Calculated properties

PBEsol predicts that CaIn2Si2 (No. 99) (ε_biax = +3% in the (001) plane, all other strains zero) has a mean nearest-neighbour distance of 2.808 angstrom, a smallest first-neighbour distance of silicon of 2.717 angstrom and a longest Si–X distance (X = first-shell neighbor) of 3.264 angstrom.
PBE gives Sn3SiO8 (No. 47) (ε_biax = +2% in the (010) plane, all other strains zero) a mean nearest-neighbour distance of 1.991 angstrom, a smallest first-neighbour distance of silicon of 1.868 angstrom and a longest Si–X distance (X = first-shell neighbor) of 1.983 angstrom.
PBEsol predicts that α-trisilicon tetranitride (-3% axial strain along [1-100] at fixed cross-section) has a mean nearest-neighbour distance of 1.716 angstrom, a smallest first-neighbour distance of silicon of 1.708 angstrom and a longest Si–X distance (X = first-shell neighbor) of 1.741 angstrom.
PBE+D3(BJ) predicts that BiSbTe3 (No. 160) (+2.25% axial strain along [1-100] at fixed cross-section) has a mean nearest-neighbour distance of 3.066 angstrom, a smallest first-neighbour distance of tellurium of 3.013 angstrom and a longest Te–X distance (X = first-shell neighbor) of 3.260 angstrom.
PBE gives W3AlMo2N6 (Cm) (+0.75% shear strain between [001] and [010]) a mean nearest-neighbour distance of 2.098 angstrom, a smallest first-neighbour distance of tungsten of 2.105 angstrom and a longest W–X distance (X = first-shell neighbor) of 2.274 angstrom.
r2SCAN gives Sn2PbSi5 (No. 111) (constrained to the Sn2GeSi5 lattice) a mean nearest-neighbour distance of 2.419 angstrom and a ⟨d⟩ from the Pb site to its 4 NNs of 2.569 angstrom.
r2SCAN gives HfTi3Si4 (No. 11) (-2.25% axial strain along [100] at fixed cross-section) a mean nearest-neighbour distance of 2.478 angstrom, a smallest first-neighbour distance of titanium of 2.540 angstrom and a longest Ti–X distance (X = first-shell neighbor) of 2.801 angstrom.
PBE predicts that MoN (P63/mmc) (on the lattice of NbN) has a mean nearest-neighbour distance of 2.214 angstrom and a ⟨d⟩ from the Mo site to its 6 NNs of 2.214 angstrom.
PBE gives CaMnN2 (P63/mmc) (+1.5% biaxial strain in the (11-20) plane, other dimensions held) a mean nearest-neighbour distance of 2.161 angstrom, a smallest first-neighbour distance of manganese of 2.072 angstrom and a longest Mn–X distance (X = first-shell neighbor) of 2.092 angstrom.
r2SCAN gives Ba3Ti2ZrO9 (Cmmm) (-2.4% biaxial strain in the (001) plane, other dimensions held) a mean nearest-neighbour distance of 2.123 angstrom, a smallest first-neighbour distance of titanium of 1.920 angstrom and a longest Ti–X distance (X = first-shell neighbor) of 2.045 angstrom.
PBE predicts that Mo2SbS2 (P21/m) (-3% uniaxial strain along [001], other dimensions held) has a mean nearest-neighbour distance of 2.458 angstrom, a smallest first-neighbour distance of molybdenum of 2.362 angstrom and a longest Mo–X distance (X = first-shell neighbor) of 2.860 angstrom.
PBEsol predicts that K2AgGaCl6 (No. 225) (ε_biax = -1.5% in the (111) plane, all other strains zero) has a mean nearest-neighbour distance of 2.606 angstrom, a smallest first-neighbour distance of chlorine of 2.361 angstrom and a longest Cl–X distance (X = first-shell neighbor) of 2.579 angstrom.